Calculated properties

[MGGAC] FeGeAl in I4mm: density of states within about 0.2 eV of the Fermi level = 0.182 states/eV per atom, mean Fermi velocity = 5.583 10⁵ m/s, spin polarisation near the Fermi level = 100 %, largest spin moment on one atom = 1.337 μB
[GGA-PBEsol] tetragonal In3ZnNd in #107: density of states within about 0.2 eV of the Fermi level = 1.470 states/eV per atom, spin polarisation near the Fermi level = 81.61 %, largest spin moment on one atom = 3.235 μB
[GGA-PBEsol] Sr3Zn4Si2 in C2/m, at 3 GPa: density of states within about 0.2 eV of the Fermi level = 0.412 states/eV per atom
[GGA-PBEsol] rhombohedral V2PtGe4 in #166 (remark: doubtful: it relaxed to a cell whose proportions differ from the given one's by over 8%): density of states within about 0.2 eV of the Fermi level = 0.647 states/eV per atom, spin polarisation near the Fermi level = 6.58 %, largest spin moment on one atom = 0.155 μB
[GGA-PBEsol] tetragonal ZnZr4Hf in #123, (100) plane strained biaxially by +1.5%: density of states within about 0.2 eV of the Fermi level = 1.206 states/eV per atom, energy relative to the unstrained cell = 4.166 meV/atom, mean in-plane stress, positive in tension = 2.271 GPa
[OFR2] trigonal ZnGeSe in #156: density of states within about 0.2 eV of the Fermi level = 0.324 states/eV per atom, mean Fermi velocity = 8.141 10⁵ m/s
[r²SCAN] WPd3 in P4/mmm: density of states within about 0.2 eV of the Fermi level = 0.734 states/eV per atom, mean Fermi velocity = 4.918 10⁵ m/s
[r²SCAN] tetragonal Pd2PtCo in #119 (remark: doubtful): density of states within about 0.2 eV of the Fermi level = 1.052 states/eV per atom, mean Fermi velocity = 2.814 10⁵ m/s
[rev-vdW-DF2] SnSe in I4/mmm: density of states within about 0.2 eV of the Fermi level = 0.076 states/eV per atom
[GGA-PBEsol] rhombohedral Cr3Mn3Ge2 in #155: density of states within about 0.2 eV of the Fermi level = 1.060 states/eV per atom
[vdW-DF3-opt2] rhombohedral Zn4P2ClI in #166: density of states within about 0.2 eV of the Fermi level = 0.191 states/eV per atom
[WC] SrLa2Ag3Au3 in P-62m, on the lattice of SrLa2Cu3Ag3: density of states within about 0.2 eV of the Fermi level = 0.591 states/eV per atom